First-principles data

According to optB88-vdW//rev-vdW-DF2, the reaction SiHN(CH3)2* → N(CH3)2* + SiH* on Ni/Si-terminated NiSi(111) (remark: the same calculation in rev-vdW-DF2 missed its lab check) has an activation energy from the adsorbed reactant of 0.21 eV.
According to RPBE//rev-vdW-DF2, the reaction NiO(Cp)* → Ni(Cp)* + O* on Ni(111) (remark: the top lies below the separated reactants or products) has an activation energy from the adsorbed reactant of -0.31 eV.
At the r2SCAN+rVV10//rev-vdW-DF2 level, the reaction CH2OH* → CHOH* + H* on Mo(110) (remark: the same calculation in rev-vdW-DF2 missed its lab check) shows an activation energy from the adsorbed reactant of 0.67 eV.
According to rev-vdW-DF2, the reaction SiBr2* → SiBr* + Br* on Si-terminated tetragonal MoSi2(112) (remark: this method missed its lab check) has an activation energy from the adsorbed reactant of 0.15 eV and a transition-state energy referenced to the vapour-phase reactant of -2.06 eV.
According to optB88-vdW//rev-vdW-DF2, the reaction Cu(hfac)(vtms)* → Cu(vtms)* + hfac* on Al-terminated θ-CuAl2(001) precovered with 15.9 Al per nm² (1.83 nm² cell, hfac: hexafluoroacetylacetonate, vtms: vinyltrimethylsilane, SiC5H12) (remark: the same calculation in rev-vdW-DF2 missed its lab check on clean surfaces' barriers; the surface itself rearranges; a bond is so stretched that an adsorbate may be little more than its pieces; an adsorbed state may be short-lived; it may split as it lands; the saddle has no imaginary mode on a rigid slab) has an activation energy from the adsorbed reactant of 0.07 eV.
At the r2SCAN+rVV10//rev-vdW-DF2 level, HN(CH3)2* dissociation to N(CH3)2* + H* on the CoSi(100) surface exposing both Co and Si (remark: the same calculation in rev-vdW-DF2 missed its lab check; the slab's lower magnetic state isn't used) shows an activation energy from the adsorbed reactant of 1.17 eV and a transition-state energy referenced to the vapour-phase reactant of -0.47 eV.
At the rev-vdW-DF2 level, Rh(CH2CHCH2)3* → Rh(CH2CHCH2)2* + CH2CHCH2* on Rh(111) precovered with 12.7 H atoms/nm² (1.57 nm² of surface per periodic cell) (remark: this method missed its lab check on clean surfaces' barriers; DFT didn't follow the whole path) shows an activation energy from the adsorbed reactant of 0.24 eV.
At the rev-vdW-DF2 level, the reaction SiClI2* → SiI2* + Cl* on Co/Si-terminated CoSi2(110) (remark: this method missed its lab check) shows an activation energy from the adsorbed reactant of 0.40 eV.
At the optB88-vdW//rev-vdW-DF2 level, CH3I(ads) → CH3(ads) + I(ads) on Al-terminated γ-TiAl(110) (remark: the same calculation in rev-vdW-DF2 missed its lab check) shows an activation energy from the adsorbed reactant of 0.59 eV and a transition-state energy referenced to the vapour-phase reactant of 0.12 eV.
According to rev-vdW-DF2, splitting of CH2NCH* into CH2* + HCN* on the mixed hafnium/nitrogen-terminated HfN(100) surface (remark: this method missed its lab check; the program warned about an electronic state) has an activation energy from the adsorbed reactant of 0.81 eV.
At the rev-vdW-DF2 level, CH2CHCC(a) → CHCHCC(a) + H(a) on the Ru(10-15) facet (remark: this method missed its lab check) shows an activation energy from the adsorbed reactant of 0.62 eV.
At the r2SCAN+rVV10//rev-vdW-DF2 level, OSiO(a) → SiO(a) + O(a) on the Ir(211) facet (remark: the same calculation in rev-vdW-DF2 missed its lab check) shows an activation energy from the adsorbed reactant of 1.53 eV.
According to rev-vdW-DF2, C-O bond scission in adsorbed CO to give C* + O* on Al/Ir-terminated IrAl(110) (remark: this method missed its lab check) has an activation energy from the adsorbed reactant of 2.81 eV and a transition-state energy referenced to the vapour-phase reactant of 0.62 eV.
According to optB88-vdW//rev-vdW-DF2, H loss from Ta(NH3)F* to give Ta(NH2)F* and H* on the N-terminated (10-11) facet of epsilon-TaN (remark: the same calculation in rev-vdW-DF2 missed its lab check) has an activation energy from the adsorbed reactant of 0.62 eV.
According to optB88-vdW//rev-vdW-DF2, CH3CHCH2* dissociation to CH3CCH2* + H* on the RhAl(110) surface exposing both Al and Rh (remark: the same calculation in rev-vdW-DF2 missed its lab check) has an activation energy from the adsorbed reactant of 0.95 eV and a transition-state energy referenced to the vapour-phase reactant of -0.03 eV.
According to RPBE//rev-vdW-DF2, TiI2* → TiI* + I* on Si-terminated TiSi(210) (b < c < a) has an activation energy from the adsorbed reactant of 1.25 eV.